First-principles data

Formula & Space group & Theory & Result \\
\hline
BeMn2O4 & Pnma, No. 62 & r2SCAN+U & lead of parallel spins over the best other order -27 meV per magnetic atom \\
BaAuGe3 & I4mm, No. 107 & DFT (r2SCAN) & density 8.06 g/cm³; cohesive energy 3.89 eV/atom; states at Fermi level 0.23 per eV per atom \\
FeSbO3 & Pcca, No. 54 & DFT (r2SCAN) & magnetic moment 0.0 μB per atom \\
Mn3Cr2Se6 & R-3, No. 148 & DFT (r2SCAN) & density 5.58 g/cm³; cohesive energy 3.74 eV/atom \\
HfZr2Se4S2 & P-3m1 & r2SCAN+rVV10 & volume 25 Å³ per atom \\
Cs5Cd2Tl10 & C2/m, No. 12 & DFT (r2SCAN) & density 7.19 g/cm³; energy above competing phases 10 meV/atom; cohesive energy 1.73 eV/atom; states at Fermi level 0.19 per eV per atom \\
ErPdGa2 & Cmcm, No. 63 & DFT (PBE) & density 9.31 g/cm³; energy above competing phases -42 meV/atom; states at Fermi level 0.40 per eV per atom \\
LiScS2 & R-3m, No. 166 & r2SCANh & formation energy -2.1 eV per atom \\